Formula & Space group & Case & Theory & Remark & Result \\
\hline
amorphous InGaZnO4 (cooled at 3 K/ps) & - & Ga atom (bonded to 4 O; 3.58 Å from the defect) at interstitial H (charge -1; as H on metal; nearest metals In at 1.9 Å, Zn at 1.9 Å, Zn at 2.5 Å, In at 3.2 Å and In at 3.3 Å) & r2SCAN & not checked against measurements; a learned potential made the glass; usually not the lowest form at this charge; includes a lasting rearrangement of the glass; without the cell's charged background, about 0.2 eV higher per unit of positive charge; with the core hole its sign may differ & initial-state Ga 1s binding energy relative to the average for gallium in the defect-free film -0.35 eV; Ga 1s binding energy shift in the initial-state approximation, relative to the same atom without the defect 0.05 eV \\
4H-SiC & - & Co dopant on a Si site (CoSi), 4H polytype, charge -2, spin 3/2, on the hexagonal site of Si, about C3v symmetry, nucleus: Co with 4 C at 2.02 to 2.03 Å, part of the defect and with the most spin & HSE06 & not checked against measurements & ⁵⁹Co nuclear quadrupole coupling constant -0.38 MHz \\
doubly H-occupied O vacancy in amorphous gallium zinc oxide (Ga/Zn = 2/1) & - & - & HSE06 (relaxed in HSE06) & a learned potential made the glass; not checked against measurements & σ(ΔE) over sites per H for vacancy filling from H$_{2}$(g), q$_{empty}$ = 0, q$_{filled}$ = 0, E$_{F}$ = E$_{CBM}$ 0.13 eV; σ(ΔE) over sites per H for vacancy filling from H$_{2}$(g), q$_{empty}$ = +2, q$_{filled}$ = 0, E$_{F}$ = E$_{CBM}$ 0.21 eV \\
vacancy-compensated Mg-doped Pca2₁ Hf$_{0.5}$Zr$_{0.5}$O$_{2}$, Mg on 3.12% of cation sites and vacancies on 1.56% of O sites & - & film orientation (111), biaxial strain -2%, alloy model: one Zr$_{16}$Hf$_{15}$MgO$_{63}$ SQS, domain state: single, tensor axes: 1 = long axis, 3 = P direction from the fluorite reference & LDA & not checked against measurements & clamped-film piezoelectric coefficient d$_{33}$,f along the film normal -2.82 pm/V \\
lanthanum–cerium co-doped tetragonal ZrO$_{2}$ (P42/nmc), on 6.25% and 3.12% of cation sites respectively, with 1.56% of O sites vacant as compensation & - & zero external stress, random alloy modelled by one Zr$_{29}$La$_{2}$CeO$_{63}$ SQS & r²SCAN+rVV10 & - & cell volume per cation 34.41 Å^3 \\
bare Co(0001) & - & surface Co atom (bonded to 9 Co, and to Mo of the adsorbate; 0.1 Å below the adsorbate-free surface's top heavy atom) beside the adsorbed product of the step MoO2Cl2 → MoOCl2* + O*, coverage 1.19 per nm² & r²SCAN on r²SCAN+rVV10 geometries & the product may have lower forms & Bader charge on Co in the ground state -0.27 e; final-state partial charge on Co from Bader analysis, including the charge of the core hole -0.32 e; local spin moment m$_{s}$(Co) in the ground state 1.32 μB; local spin magnetic moment on Co in the core-hole state 0.24 μB \\
SiH$_{2}$CH$_{3}$* → CH$_{3}$* + SiH$_{2}$* on W(110) & - & - & rev-vdW-DF2 & this method missed its lab check & transition-state energy relative to the adsorbed reactant 1.05 eV \\
a Si dangling bond (backed by two Si and one Ge) with added F near the interface of SiO2 on Si0.75Ge0.25(110) strained to Si & - & 0.9 Å into the Si0.75Ge0.25 from interface 2 & HISS & one site in one model; the site was built around H, so may be tight; a lower structure may be missing; not checked against measurements & reaction energy ΔE of passivation by atom exchange with F$_{2}$ molecules, for a Fermi level in the middle of the Si$_{0.75}$Ge$_{0.25}$ band gap (ΔE < 0 if exothermic) -4.78 eV; passivation reaction energy (negative if exothermic) from HF, releasing 1/2 H2 (Fermi level at mid-gap of Si0.75Ge0.25) -1.74 eV \\
polar orthorhombic HfO$_{2}$ (space group Pca2_1) with 3.12% of the cations replaced by Sc and 1.56% of the anions replaced by F & - & zero external stress, random alloy modelled by one Hf$_{31}$ScO$_{63}$F SQS & r²SCAN+rVV10 & - & mean Z* of Sc 3.95 e; mean Z* of Hf 5.19 e; mean Z* of O -2.59 e; mean Z* of F -1.54 e \\
α-quartz SiO$_{2}$ & P3$_{2}$21 & vacancy–Al defect pair (VO–AlSi), charge +1, atom: Al with 3 O at 1.65 to 1.68 Å, part of the defect & r2SCAN & - & ground-state Bader charge of Al 2.47 e \\
H_i defect in amorphous In-Ga-Zn oxide, cation ratio In:Ga:Zn = 2:1:3 & - & number of atoms: 162, sample index: 3 & HSE06 + transition-state theory with r²SCAN prefactors & a learned potential made the glass; the activation energy is too high, to judge by measurements & log D (base 10, D in cm²/s) for the +1 charge state at 100 °C -17.4; log D (base 10, D in cm²/s) for the +1 charge state at 200 °C -14.0; log D (base 10, D in cm²/s) for the +1 charge state at 300 °C -11.8; log D (base 10, D in cm²/s) for the +1 charge state at 400 °C -10.2 \\
bare Mo(110) & - & reaction Hf(MeCp)2Me(OMe) → Hf(MeCp)2Me* + OMe* (Hf(MeCp)2Me(OMe) = methoxo(methyl)bis(methylcyclopentadienyl)hafnium), 1.12 nm² cell & RPBE//r²SCAN+rVV10 & r2SCAN+rVV10 missed its lab check on barriers; a higher saddle may lie on the way; crowded by its periodic images & transition-state level, with the zero of energy at the separated reactants 1.48 eV \\